DFT results

formula	case	theory	remark	result
H2O adsorbed on Cu(100), with half a layer of Cl in fourfold hollows (c(2×2))	coverage 0.99 per nm², intact	r²SCAN+rVV10	-	shortest non-bonded adsorbate H to surface Cl distance 2.62 Å; largest Δr(O–H) upon adsorption 0.002 Å
SiH2(NHtBu)2 adsorbed on Ge(100)-(2×1), with one Cl on each dimer atom	coverage 0.39 per nm², intact	r²SCAN+rVV10	-	shortest non-bonded adsorbate H to surface Cl distance 2.87 Å
SiMe2(NMe2)2 adsorbed on Si0.5Ge0.5(100)-(2×1), with one Cl on each dimer atom	coverage 0.82 per nm², intact	r²SCAN+rVV10	the gap nearly closes, so it's sensitive to the cell and method; one random arrangement of the alloy	shortest non-bonded adsorbate H to surface Cl distance 2.81 Å